Computed values

ωB97M(2)//PBE0-D3(BJ) predicts that the gas-phase reaction Mg(NEt2)2 + NH3 → Mg(NH2)(NEt2) + HNEt2 (remark: not checked against measurements; the saddle lies below the separated products; the reactants first form a complex; the barrier from the reactants' complex may be much higher) has an enthalpy of activation at 298 K (one step, relative to separated reactants) of -44.5 kJ/mol.